Simulation summary

| compound | symmetry | case | theory | remark | single-crystal elastic constant C44 [GPa] | Poisson's ratio (Voigt–Reuss–Hill average) | polycrystalline longitudinal elastic wave velocity v_l [km/s] | aggregate shear-wave velocity V_S [km/s] | θ_D^el [K] |
|---|---|---|---|---|---|---|---|---|---|
| Ba2Zn7Cd | P-4m2 | - | PET-OMat-S (machine-learned potential) | doubtful: it relaxed to a cell whose proportions differ from the given one's by over 8% | 20.59 | 0.341 | 3.066 | 1.505 | 175.4 |
| CdWN2 | P63/mmc | on the lattice of ZnWN2 | MACE-MPA-0 (machine-learned potential) | doubtful: it relaxed to a cell whose proportions differ from the given one's by over 8% | 51.07 | 0.412 | 6.880 | 2.655 | 413.6 |